Calculated properties

According to DFT (r2SCAN), WAlO4 in C2/m, monoclinic has a formation enthalpy of -2.6 eV atom⁻¹.
At the DD-r²SCANH level, C5H9NO6S in P-1, triclinic shows a calculated direct band gap of 6.904 eV.